{"compound": "elementary step CHCCCH₂CHC* + * → CHCCCHCHC* + H* on Rh(211)", "method": "rev-vdW-DF2", "d(C–H) at the transition state for the bond being cleaved [Å]": 1.48, "rigid-slab imaginary frequency at the first-order saddle point, given as a positive number [cm-1]": 945, "Bader charge on the adsorbate in the transition state (net) [e]": -0.84, "zero-point energy contribution to the forward activation barrier [eV]": -0.17}